{"formula": "HF-induced Si–O bond breaking in SiF₃-OAs(OH)₂, a model compound for arsenic-doped oxide (AsSG), in water", "case": "3 further explicit waters, etchant at 1 mol/L, associative path", "xc": "LC-ωPBE-D3(BJ)/SMD//B3LYP-D4", "remark": "this method missed its lab check; a structure keeps a stray imaginary mode", "G_rel of the 4th intermediate (adduct, 25 °C, separated reactants as reference) [kJ/mol]": 10.6}
{"formula": "the aqueous cleavage of the Si-O bond of SiF3-OSiH3 (a cluster model of SiO2) by H2PO4⁻", "case": "3 further explicit waters, etchant at 1 mol/L, associative path", "xc": "ωB97M-V/SMD//B3LYP-D4", "remark": "this method missed its lab check", "G_rel of the 4th intermediate (adduct, 25 °C, separated reactants as reference) [kJ/mol]": -4.3, "Gibbs energy at 25 °C of the fifth transition state, in which the silicon–oxygen bond breaks, measured from the separate reactants [kJ/mol]": 9.5, "G(product complex) − G(separated reactants) at 25 °C [kJ/mol]": -5.1}